* ordered Cd0.5Hg0.5S0.25Se0.25Te0.5 in Amm2: mBEEF energy of mixing from Hg4SSeTe2 and Cd4SSeTe2 in the Amm2 structure 4.611 meV/atom